{"formula": "Pt-Al compound PtAl2", "sg": "No. 225", "case": "point defect B(i), most stable site, B takes a site of Pt and pushes that atom out, B next to 8 Al, host Pt displaced off the lattice sites, B taken from B2H6 with release of H2", "xc": "r²SCAN", "remark": "not checked against measurements; the lowest interstitial has a host atom off its site, which may take a high barrier to reach; in the undisturbed crystal it would dissolve less, bind to vacancies much more strongly and perhaps move faster", "solution energy without ZPE correction [eV]": 1.59, "heat of solution with zero-point correction [eV]": 1.22}
{"formula": "TiSi", "sg": "Pnma", "case": "Sb on Ti's site, rich limits set by the pure elements or spontaneous vacancies, ignoring other compounds", "xc": "optB86b-vdW on r2SCAN geometries", "remark": "not checked against measurements", "solution energy of Sb under Ti-rich conditions, relative to bulk Sb [eV]": 4.92, "solution energy of Sb under Si-rich conditions, relative to bulk Sb [eV]": 3.38}
{"formula": "tantalum nitride (TaN)", "sg": "No. 189", "case": "point defect Be(N)", "xc": "r²SCAN", "remark": "not checked against measurements; may not be converged with the cell's size", "Be impurity formation energy, referenced to bulk Be and N2 [eV]": 5.27}
{"formula": "a-Ta2O5", "case": "one Ne atom, at one cell's lowest site, centred 2.6 Å from the nearest atom of the undisturbed glass, closest contact Ne to O 2.66 Å", "xc": "r2SCAN+rVV10", "remark": "not checked against measurements; a learned potential made the glass", "incorporation energy relative to the isolated gas species (negative if bound) [eV]": -0.13, "zero-point vibrational energy (ZPVE) correction to the solution energy [eV]": 0.02}
{"formula": "extra tungsten atom in CH2-bridged organosilicate glass (SiCOH) with a CH2 bridge fraction of 0.25", "case": "charge +3, Fermi level at mid-gap, mean over cells' lowest sites", "xc": "r²SCAN", "remark": "not checked against measurements; the glass is a bond-switching model", "solution energy relative to bulk W [eV]": 11.11, "solution energy with a gas-phase W atom as reference [eV]": 3.19}
{"formula": "ruthenium silicide (RuSi)", "sg": "No. 221", "case": "point defect W(Ru), rich limits set by the pure elements or spontaneous vacancies, ignoring other compounds", "xc": "optB86b-vdW on r2SCAN geometries", "remark": "not checked against measurements; may not be converged with the cell's size", "solution energy of W under Ru-rich conditions, relative to bulk W [eV]": 0.78, "solution energy of W under Si-rich conditions, relative to bulk W [eV]": 0.17}
{"formula": "molybdenum carbide (MoC)", "sg": "No. 187", "case": "point defect Ag(Mo), rich limits set by the pure elements or spontaneous vacancies, ignoring other compounds", "xc": "r²SCAN", "remark": "not checked against measurements", "solution energy of Ag under Mo-rich conditions, relative to bulk Ag [eV]": 5.25, "solution energy of Ag under C-rich conditions, relative to bulk Ag [eV]": 4.82}
{"formula": "single Nb atom inserted into an amorphous SiCN:H network with 39 at.% H", "case": "charge +2, Fermi level at mid-gap, mean over cells' lowest sites", "xc": "DD-PBE0 on r2SCAN geometries", "remark": "not checked against measurements; the glass is a bond-switching model; the glass settled further in some cells", "solution energy with a gas-phase Nb atom as reference [eV]": -2.51}
{"formula": "Mo-Al compound Mo3Al", "sg": "No. 223", "case": "point defect Re(Mo)", "xc": "r²SCAN", "remark": "not checked against measurements", "dissolution energy of Re with elemental bulk Re and Mo as reference states [eV]": 0.03}
{"formula": "AuAl2", "sg": "Fm-3m", "case": "Ag on Al's site", "xc": "optB86b-vdW on r2SCAN geometries", "remark": "not checked against measurements", "dissolution energy of Ag with elemental bulk Ag and Al as reference states [eV]": 0.94}
{"formula": "tantalum carbide (Ta2C)", "sg": "No. 164", "case": "point defect Au(C), rich limits set by the pure elements or spontaneous vacancies, ignoring other compounds", "xc": "r²SCAN", "remark": "not checked against measurements", "solution energy of Au under Ta-rich conditions, relative to bulk Au [eV]": 6.24, "solution energy of Au under C-rich conditions, relative to bulk Au [eV]": 8.43}
{"formula": "niobium nitride (Nb4N3)", "sg": "No. 139", "case": "point defect Ni(N), the lowest of the inequivalent sites, rich limits set by the pure elements or spontaneous vacancies, ignoring other compounds", "xc": "PBEsol on r2SCAN geometries", "remark": "not checked against measurements", "solution energy of Ni under Nb-rich conditions, relative to bulk Ni [eV]": 2.33, "solution energy of Ni under N-rich conditions, relative to bulk Ni [eV]": 5.04}
{"formula": "Au", "sg": "No. 225", "case": "point defect Cl(i), most stable site, Cl taken from Cl2 gas", "xc": "RPBE on rescaled r2SCAN geometries", "remark": "not checked against measurements; the small cell strains the interstitial, raising its energy", "solution energy without ZPE correction [eV]": 3.11, "solution energy E_sol with r²SCAN ZPE [eV]": 3.14}
{"formula": "niobium silicide (NbSi2)", "sg": "No. 180", "case": "point defect Pt(Nb)", "xc": "PBEsol on r2SCAN geometries", "remark": "not checked against measurements", "dissolution energy of Pt with elemental bulk Pt and Nb as reference states [eV]": 1.66}
{"formula": "WSi2", "sg": "I4/mmm", "case": "Cl trapped at a vacancy of W, Cl next to 5 Si, including the vacancy's formation, Cl taken from HCl with release of H2, removed W referred to the pure element", "xc": "r²SCAN", "remark": "not checked against measurements; vacancy energies converge slowly with the cell's size in this crystal", "solution energy without ZPE correction [eV]": 7.01, "heat of solution with zero-point correction [eV]": 7.02}
{"formula": "added In atom in a-La2O3", "case": "charge +1, Fermi level at mid-gap, mean over cells' lowest sites", "xc": "HSE06 on r2SCAN geometries", "remark": "not checked against measurements; a learned potential made the glass; the glass settled further in some cells; this method may prefer other sites", "solution energy with a gas-phase In atom as reference [eV]": -2.65}